Simulation summary

Calculations on intermetallic Na$_{3}$Sr$_{3}$Zn in #44 with r2SCAN, from the Fermi surface yield a mean free-carrier plasma frequency ω$_{pl}$ of 3.46 eV.

With r2SCAN+rVV10, we obtain for Sn$_{3}$S$_{2}$Br$_{2}$ in #12 an E$_{f}$ of -0.61 eV atom⁻¹.